Computed values

[DFT-PBEsol] NiAs-type PdSb, (11-20) slab, 6.1 Å film: electron work function = 4.62 eV
[DFT-PBE] hexagonal HfMoN2 (No. 187), (11-20) slab, 4.5 Å film: electron work function = 3.70 eV
[DFT-r2SCAN] rhombohedral HgGeSb2 (No. 160), (11-20) slab, 6.7 Å film (remark: doubtful): electron work function = 4.69 eV
[DFT-PBE] TiSnS4, As substituting for S (As_S) (next to 1 Sn and 2 Ti) in a sheet, under -3% of biaxial strain in its plane, 1 in 24 (remark: doubtful): electron work function = 5.42 eV
[PBE+D2] ZrSeTe (P-3m1), sheet, 2 layers: electron work function = 5.04 eV
[DFT-r2SCAN] orthorhombic Pd2GeSi (No. 31), (100) slab, 5.2 Å film: electron work function = 4.58 eV
[DFT-PBE] monoclinic PtNiGeSi (No. 11), (010) slab, 3.6 Å film: electron work function = 4.51 eV
[DFT-PBEsol] trigonal Fe2VN3 (No. 156), (11-20) slab, 6.0 Å film: electron work function = 4.85 eV
[DFT (LDA)] tetragonal ZrCuSiAs (No. 129), (100) slab, 7.3 Å film: electron work function = 4.78 eV
[DFT (LDA)] rutile CrO2, (100) slab, 6.6 Å film: electron work function = 6.30 eV
[r2SCAN+SOC] hexagonal ThRhAl (No. 189), (10-10) slab, 12.3 Å film: electron work function = 2.86 eV
[DFT-PBE] B2 AuZn (Pm-3m), (110) surface, 9.0 Å film: electron work function = 4.69 eV
[PW91] rock-salt InN, (001) slab, 7.0 Å film: electron work function = 4.24 eV
[PBE+D3(BJ)] monoclinic PdTa2S3Se3 (No. 8), two-dimensional crystal, 2 layers (remark: doubtful): electron work function = 5.45 eV
[DFT-PBEsol] trigonal Au2Cu (No. 164), (0001) slab, 13.2 Å film: electron work function = 4.98 eV
[DFT-r2SCAN] HfZrSi2, (001) slab, about 12 Å thick (on the ordered crystal's own axes), with Sc for the outermost Zr: electron work function = 3.03 eV
[optB88-vdW] Ag2CuAl2, (001) slab, about 9 Å thick ({110} on the underlying tetragonal axes), with Pt for the outermost Ag: electron work function = 4.77 eV
[DFT-PBEsol] HfNbC2, (11-20) slab, about 8 Å thick ({110} on the underlying cubic axes), with W for the outermost Nb: electron work function = 3.91 eV
[revPBE] orthorhombic TiTaAl4 (No. 38), (010) slab, 7.8 Å film: electron work function = 4.24 eV
[DFT-r2SCAN] VMoN2 (P-6m2), (11-20) surface, 4.2 Å film: electron work function = 3.87 eV
[optB88-vdW] rhombohedral Ti2Te2P (No. 166), two-dimensional crystal, 2 layers: electron work function = 5.09 eV
[DFT-PBEsol] VFe, (110) film, about 10 Å thick, with Co for the outermost V (remark: doubtful): electron work function = 4.79 eV
[RPBE] orthorhombic NiFe (No. 66), (001) slab, 6.2 Å film: electron work function = 3.61 eV
[DFT-PBEsol] tetragonal TaSTe (No. 119), (001) slab, 5.2 Å film: electron work function = 4.79 eV
[DFT-r2SCAN] CoAgCu2 (P-6m2), (11-20) surface, 7.8 Å film: electron work function = 4.31 eV
[DFT-PBE] NiAl2, (001) slab, about 12 Å thick ({001} on the underlying tetragonal axes), with Ge for the outermost Al: electron work function = 4.78 eV
[DFT-PBEsol] β-SrSi2 (I41/amd), (110) surface, 4.7 Å film: electron work function = 3.04 eV
[DFT-PBEsol] tetragonal YPt2Si2 (No. 129), (100) slab, 4.2 Å film: electron work function = 4.40 eV
[DFT-HSE06] Sn3Ge3H2, sheet (remark: doubtful: this k-mesh is coarse for a metal): electron work function = 4.23 eV
[DFT-r2SCAN] orthorhombic TiNiSi2 (No. 31), (100) slab, 3.8 Å film: electron work function = 4.59 eV
[WC] monoclinic LaYC2I2 (No. 8), two-dimensional crystal, 2 layers (remark: doubtful): electron work function = 4.53 eV
[RPBE] PtNiSi (P3m1), (11-20) surface, 5.8 Å film: electron work function = 4.63 eV